{"formula": "orthorhombic gadolinium indate", "case": "(001) slab, 8.3 Å thick layer", "xc": "PBEsol+SOC", "magnetization M [Bohr magnetons per atom]": 1.4}